DFT results

## CuZnGaSe3 (Cm), (010) surface
r²SCAN results
surface energy per unit area: 0.4 J m⁻²

## monoclinic AlGaS3 (Cc, #9), (010) face
r2SCAN+rVV10 results
surface energy per unit area: 0.6 J m⁻²

## monoclinic Ga2SiO5 (C2/c, #15), (10-1) face
r²SCAN results
surface energy per unit area: 1.2 J m⁻²

## Sc6B6N2HF (R3m), (0001) surface
r²SCAN results
surface energy per unit area: 0.1 J m⁻²

## hexagonal Al6Be2Ru3Sc (P6/mmm, #191), (11-21) face
r²SCAN results
surface energy per unit area: 1.9 J m⁻²

## hexagonal Mo3W3Zr4Si2 (P-6m2, #187), (10-11) face
r²SCAN results
surface energy per unit area: 2.6 J m⁻²

## rhombohedral ZrIn7Lu27N35 (R3, #146), (01-15) face
r²SCAN results
surface energy per unit area: 2.1 J m⁻²

## La10C2O3N5 (C2/m), (102) surface
r2SCAN+rVV10 results
surface energy per unit area: 0.9 J m⁻²

## monoclinic Au2TbLa2As4 (C2/m, #12), (201) face
DFT-LDA results
surface energy per unit area: 0.7 J m⁻²

## monoclinic Al8Ba2S13 (Pm, #6), (101) face, differently terminated
r²SCAN results
remark: perhaps lowered by a distortion
surface energy per unit area: 0.5 J m⁻²

## tetragonal MgNa2SiTe4 (I-4, #82), (101) face
r2SCAN+rVV10 results
surface energy per unit area: 0.4 J m⁻²

## Sc6Se5S (C2/m), (10-1) surface
r²SCAN results
surface energy per unit area: 0.6 J m⁻²